First-principles data

- SnGeSeTe [Pmc21], sheet, 3 layers: r2SCAN (remark: doubtful) conduction band minimum below the vacuum level 3.51 eV
- CuPt-ordered Ga2AsSb, (11-20) surface, thickness t = 8.3 Å: r2SCAN conduction band minimum below the vacuum level 3.93 eV
- MoSSe [P-3m1], sheet, 3 layers: LDA (remark: doubtful) conduction band minimum below the vacuum level 4.17 eV
- magnesium sulphide (MgS) [P63mc, hexagonal], (10-10) surface, thickness t = 6.9 Å: r2SCAN conduction band minimum below the vacuum level 2.78 eV